formula, case, functional, remark, result
W(110) (clean surface), "reaction Hf(NMe2)4 → C8H23HfN4* + H* (by C-H scission; Hf(NMe2)4 = tetrakis(dimethylamido)hafnium) at a full inhibitor layer of FC6H4NH2 (bound by FC6H4NH2 → C6H5NF* + ½ H2; 2.7 per nm²), 1.48 nm² cell", optB88-vdW//r2SCAN+rVV10, not checked against measurements; other bonds change too, "energy of the transition state with respect to the separated reactants -1.46 eV; transition-state destabilization by the inhibitor (positive if raised), inhibited minus uninhibited surface at their respective best sites 1.47 eV"
amorphous HfO2 with 6.7 OH/nm², "reaction [C4H9S]* + InMe3 → Me* + [C4H9S]InMe2 (InMe3 = trimethylindium) at a full inhibitor layer of butanethiol (bound by BuSH + OH* → C4H9S* + H2O; 3.3 per nm²), 1.19 nm² cell", optB88-vdW//r2SCAN+rVV10, "not checked against measurements; from a constrained structure, not a true saddle; one patch of a glass that a learned potential made; the products lie above the transition state", energy of the transition state with respect to the separated reactants -0.11 eV
"methylated amorphous SiO2 (a model of SiOCH), with 2.8 Si-CH3 and 1.4 OH per nm²", "reaction O-H* + Ru(acac)2(CO)2 → O-Ru(acac)(CO)2* + Hacac (Ru(acac)2(CO)2 = bis(acetylacetonato)dicarbonylruthenium) at a full inhibitor layer of acetic acid (bound by AcOH + OH* → C2H3O2* + H2O; 0.7 per nm²), 1.45 nm² cell", rev-vdW-DF2//r2SCAN+rVV10, "not checked against measurements; from a constrained structure, not a true saddle; one patch of a glass that a learned potential made; the slab may have a lower form; the top may be a constrained point on the way into the layer", "energy of the transition state with respect to the separated reactants 1.14 eV; transition-state destabilization by the inhibitor (positive if raised), inhibited minus uninhibited surface at their respective best sites 0.76 eV"
Cu(111) (clean surface), "reaction [C4H7O2]* + Ru(EtCp)2 → EtCp* + [C4H7O2]Ru(EtCp)* (Ru(EtCp)2 = bis(ethylcyclopentadienyl)ruthenium) at a full inhibitor layer of butanoic acid (bound by nPrCOOH → C4H7O2* + ½ H2; 6.1 per nm²), 1.48 nm² cell", r2SCAN+rVV10, "not checked against measurements; a surface atom is drawn up, over an unknown barrier; from a constrained structure, not a true saddle", energy of the transition state with respect to the separated reactants 7.07 eV; activation energy from the adsorbed state 7.59 eV
"Ru(0001)-(2×2)-O (0.25 ML, hcp sites)", "reaction Ru(EtCp)2 → C14H17Ru* + H* (by C-H scission, on the surface's metal atoms; Ru(EtCp)2 = bis(ethylcyclopentadienyl)ruthenium) at a full inhibitor layer of aniline (bound by aniline → C6H6N* + ½ H2; 4.0 per nm²), less one molecule per cell,, 1.76 nm² cell", r2SCAN+rVV10, not checked against measurements, "energy of the transition state with respect to the separated reactants 0.23 eV; activation energy from the adsorbed state 1.10 eV; transition-state destabilization by the inhibitor (positive if raised), inhibited minus uninhibited surface at their respective best sites 1.33 eV; reaction energy to the adsorbed products, relative to the separated reactants -0.06 eV"
bare (100) face of TiN, "reaction [C3H4F3S]* + Ru(EtCp)2 → EtCp* + [C3H4F3S]Ru(EtCp) (Ru(EtCp)2 = bis(ethylcyclopentadienyl)ruthenium) at a full inhibitor layer of CF3C2H4SH (bound by CF3C2H4SH → C3H4SF3* + ½ H2; 5.6 per nm²), less one molecule per cell,, 1.78 nm² cell", rev-vdW-DF2//r2SCAN+rVV10, "not checked against measurements; from a constrained structure, not a true saddle", energy of the transition state with respect to the separated reactants 5.97 eV; activation energy from the adsorbed state 6.58 eV
amorphous Al2O3 with 7.2 OH/nm², "reaction O-[C3H9Si]* + MoO2(acac)2 → O-MoO(acac)2(O[C3H9Si])* (MoO2(acac)2 = bis(acetylacetonato)dioxomolybdenum) at a full inhibitor layer of (dimethylamino)trimethylsilane (bound by SiMe3(NMe2) + H* → SiC3H9* + C2H7N; 2.7 per nm²), less one molecule per cell,, 1.11 nm² cell", rev-vdW-DF2//r2SCAN+rVV10, not checked against measurements; an unconfirmed saddle; one patch of a glass that a learned potential made; the slab has a lower form, energy of the transition state with respect to the separated reactants 1.21 eV